| formula | system | functional | remark | result |
|---|---|---|---|---|
| α-cristobalite SiO2(101) with 4.9 single silanols per nm² | reaction Si-O-H* + GaMe3 → Si-O-GaMe2* + CH4 (next cycle's ligand exchange; following O-H* + SiCl4 → O-SiCl3* + HCl and then O-SiCl3* + H2O → O-SiCl2(OH)* + HCl and then O-SiCl2(OH)* + H2O → O-SiCl(OH)2* + HCl and then O-SiCl(OH)2* + H2O → O-Si(OH)3* + HCl; the grafted Si is bonded to one O of the surface), 1.63 nm² cell | r²SCAN+rVV10 | not checked against measurements | ΔE_ads of the pre-reaction complex (negative when bound) -0.85 eV; energy of reaction ΔEr (reactants and products both separated) -1.46 eV; energy of reaction ΔEr at the most favourable site studied (reactants and products both separated) -1.78 eV; energy of the adsorbed products relative to the separated reactants, prior to desorption -1.62 eV; energy required to desorb the gaseous product 0.15 eV |
| mono-I-terminated Ge(100)-(2×1) (one I bonded to each dimer atom) | etch step (*Ge)2(*GeI)GeI + Cl2(g) → (*Ge)2GeICl + *GeICl (Cl2 breaking the Ge-Ge dimer bond), A = 1.28 nm² per surface cell | RPBE//r²SCAN+rVV10 | not checked against measurements | ΔE_ads before reaction (negative if bound) 0.08 eV; energy change from the separated reactants to the product 0.88 eV; ΔE_rxn (separated reactants → product, most favourable site found) 0.49 eV |
| slab of Si(110) whose top-layer atoms are each capped with one F | etch step (*Si)(*SiF)SiF2 + HCl(g) → (*Si)SiClF2 + *SiHF (HCl breaking the Si-Si chain bond; once the site has reacted with 1 F2), 1.25 nm² slab model | r²SCAN+rVV10 | not checked against measurements | ΔE_ads prior to reaction (< 0 when bound) -0.27 eV; E_rxn (product minus isolated reactants) -0.44 eV |